DFT results

crystal	space group	functional	bulk resistivity at room temperature [μΩ-cm]
Sc2ZnSb	Amm2	DFT-r2SCAN	37.8
NbTa2C2	R-3m	DFT-PBEsol	14.5